DFT results

Sc3GaO (Cmcm) by DFT (PBEsol) => formation energy -1.60 eV per atom
Mg₆ZnIn₂ (#189), (10-10) surface plane, 21.0 Å thin film by rev-vdW-DF2 (remark: doubtful: it includes the strain energy of another functional's geometry) => specific surface energy 0.71 J/m2
Rb₂AuBi (#63), Mn at the Au position, 1 out of 8 by HSE06 hybrid DFT => theoretical widest band gap in the vicinity of the Fermi level 0.588 eV, theoretical occupied-unoccupied gap 0.138 eV, total spin moment per cell 4 Bohr magnetons, largest atomic spin magnetic moment 4.305 Bohr magnetons
BaHfAs₂ (#194) by HSE06 hybrid DFT (remark: doubtful: it includes the strain energy of another functional's geometry) => formation energy -1.24 eV per atom
Pt₂SnSi₂ (#194), As at the Sn position, 1 out of 8 by r2SCAN meta-GGA => lattice constant a 4.049 angstrom, cell parameter along the c axis 12.34 angstrom, mean dopant-site bond length (CN = 6) 2.737 angstrom, relative change in mean atomic volume -0.562 %
Sc₂Ni₃Si (#194) by DFT (PBEsol) => elastic constant C33 304.1 GPa, elastic constant C44 59.84 GPa, VRH Poisson's ratio 0.274, polycrystalline longitudinal elastic wave velocity v_l 6.662 km/s, speed of sound (shear waves, polycrystal) 3.717 km/s, Θ_D (elastic) 518.6 K
SnGe4SiN8 (F-43m), neutral Sn-on-Ge antisite, 28-atom cell, from the pure elements by MACE-MPA-0 (machine-learned potential) => E_form 0.64 eV
huntite-type EuAl₃B₄O₁₂ by BEEF-vdW => electronic density of states near the Fermi level (within about 0.4 eV) 0.430 states/eV per atom, spin polarisation in the vicinity of the Fermi level 77.98 %, largest atomic spin magnetic moment 6.075 Bohr magnetons